silicon (#227), (111) cleavage with He occupying interstitial sites on the fracture plane, Γ_He = 1.95 nm⁻² (1 per 4 primitive 2D cells), cell charge q = 0, cleaved between atomic planes spaced by 2.36 Å by HSE06 on r²SCAN geometries (remark: not checked against measurements; may depend on the slab's thickness; less certain, as the guest may lift the face's reconstruction) → change in relaxed ideal work of fracture per He atom (energy at the new surface minus that in the bulk, negative if embrittling) -1.14 eV, relative shift of the relaxed separation work from the pure-crystal value -11.7 %, relaxed work of separation W_sep (both surfaces combined) 2.70 J/m²